Computed values

CaPrNi2O6 (P2_1/m) was studied in DFT (r2SCAN) (remark: 4f moments left out), where its magnetic moment equals 0.10 μB per atom.